Simulation summary

Sr3La3Si4 (space group Amm2)
functional: r2SCAN
average net Bader charge per Sr atom: 1.16 e
average net Bader charge per La atom: 1.11 e
average net Bader charge per Si atom: -1.63 e

La3MgN3 (space group P4/mmm)
functional: r2SCAN
unscreened plasma frequency: 2.60 eV
rms band velocity at the Fermi level: 3.39 ×10⁵ m/s
ρλ: 29.0 ×10⁻¹⁶ Ω m²
smallest principal plasma frequency: 2.32 eV
maximum plasma energy ħω_p: 3.08 eV
ρλ product along the best axis: 20.2 ×10⁻¹⁶ Ω m²